When SrAg$_{6}$F$_{8}$ [R$\bar{3}$, #148] is calculated with r2SCAN, the ρ is 6.282 g/cm³ and the mean nearest-neighbor separation is 2.267 Å.

We ran r2SCAN+D3(BJ) on Sb$_{3}$Se$_{3}$O$_{2}$ [I4/mmm, #139] and found that its ρ is 6.337 g/cm³, its mean nearest-neighbor separation is 2.420 Å, its lattice parameter a is 3.906 Å, its cell parameter along the c axis is 43.56 Å and its mean first-shell distance ⟨R⟩ for the Sb site is 2.465 Å.

When Ag$_{8}$Pb [I4/mmm, #139] is calculated with r2SCAN, the ρ is 10.69 g/cm³ and the ⟨d$_{NN}$⟩ (Pb site, 12-fold coordination) is 3.029 Å.

When Zn$_{2}$LaSi$_{2}$ [P4/mmm, #123] is calculated with r2SCAN, the ρ is 5.782 g/cm³, the mean nearest-neighbor separation is 2.599 Å, the lattice parameter a is 4.143 Å, the cell parameter along the c axis is 5.453 Å and the ⟨d$_{NN}$⟩ (Zn site, 8-fold coordination) is 2.762 Å.

We ran r2SCAN on BaCoBi$_{2}$ [Cmcm, #63] (ferromagnetic (001) planes stacked antiferromagnetically) and found that its ρ is 8.530 g/cm³ and its mean nearest-neighbor separation is 2.896 Å.

We ran rVV10 on C$_{16}$H$_{22}$Br$_{6}$F$_{2}$As$_{2}$Sn [P$\bar{1}$, #2] and found that its ρ is 2.506 g/cm³, its mean nearest-neighbor separation is 1.396 Å, its lattice parameter a is 7.689 Å, its lattice constant b is 8.969 Å, its cell parameter along the c axis is 10.66 Å and its ⟨d$_{NN}$⟩ (As site, 2-fold coordination) is 1.513 Å.

When VWCr$_{4}$ [Pmma, #51] is calculated with PBEsol, the ρ is 9.864 g/cm³, the mean nearest-neighbor separation is 2.478 Å, the lattice parameter a is 4.729 Å, the lattice constant b is 4.723 Å, the cell parameter along the c axis is 6.675 Å and the ⟨d$_{NN}$⟩ (V site, 16-fold coordination) is 2.792 Å.

We ran r2SCAN on ZnH$_{2}$ (zinc hydride) [P4$_{2}$/mnm, #136] and found that its ρ is 4.402 g/cm³, its mean nearest-neighbor separation is 1.823 Å, its lattice parameter a is 4.330 Å, its cell parameter along the c axis is 2.711 Å and its ⟨d$_{NN}$⟩ (Zn site, 6-fold coordination) is 1.832 Å.

We ran r2SCAN on Pb$_{3}$Si$_{13}$ [R3m, #160] and found that its ρ is 4.406 g/cm³, its mean nearest-neighbor separation is 2.402 Å, its lattice parameter a is 4.021 Å, its cell parameter along the c axis is 79.65 Å and its ⟨d$_{NN}$⟩ (Pb site, 4-fold coordination) is 2.589 Å.

When CsRbCu2F6 [I422] (at 6 GPa) is calculated with r2SCAN, the ρ is 5.655 g/cm³ and the relative volume change is -11.88 %.

We ran r2SCAN on WNi$_{2}$ [C2/m, #12] and found that its ρ is 13.69 g/cm³, its mean nearest-neighbor separation is 2.523 Å, its lattice parameter a is 8.335 Å, its lattice constant b is 3.493 Å, its cell parameter along the c axis is 5.322 Å and its lattice parameter β (conventional cell) is 109.4 °.

When Zr$_{4}$Fe$_{7}$Ge$_{6}$ [Im$\bar{3}$m, #229] is calculated with PBEsol (remark: doubtful), the ρ is 8.291 g/cm³, the mean nearest-neighbor separation is 2.512 Å, the lattice parameter a is 7.815 Å and the mean first-shell distance ⟨R⟩ for the Fe site is 2.438 Å.

When In$_{2}$AlSb$_{2}$As [P3m1, #156] is calculated with r2SCAN, the ρ is 5.134 g/cm³, the mean nearest-neighbor separation is 2.657 Å, the lattice parameter a is 4.444 Å, the cell parameter along the c axis is 21.75 Å and the ⟨d$_{NN}$⟩ (Sb site, 4-fold coordination) is 2.754 Å.

We ran r2SCAN on Ti$_{2}$Co$_{3}$Cu$_{2}$ [R3m, #160] and found that its ρ is 7.470 g/cm³, its mean nearest-neighbor separation is 2.569 Å, its lattice parameter a is 2.639 Å, its cell parameter along the c axis is 44.17 Å and its ⟨d$_{NN}$⟩ (Cu site, 12-fold coordination) is 2.615 Å.

We ran HSE06 on MgIn$_{2}$SnAs$_{4}$ [Aem2, #39] and found that its ρ is 4.989 g/cm³, its mean nearest-neighbor separation is 2.609 Å, its lattice parameter a is 8.575 Å, its lattice constant b is 8.579 Å and its cell parameter along the c axis is 12.17 Å.

We ran r2SCAN on LuCoC$_{2}$ [P4/nmm, #129] and found that its ρ is 10.04 g/cm³, its mean nearest-neighbor separation is 1.796 Å, its lattice parameter a is 3.429 Å, its cell parameter along the c axis is 7.254 Å and its ⟨d$_{NN}$⟩ (Co site, 4-fold coordination) is 2.013 Å.